{"compound": "Ti6Ga4N", "space_group": "C2221", "method": "r²SCAN", "modulus of rigidity (G) [GPa]": 75, "Young modulus [GPa]": 190}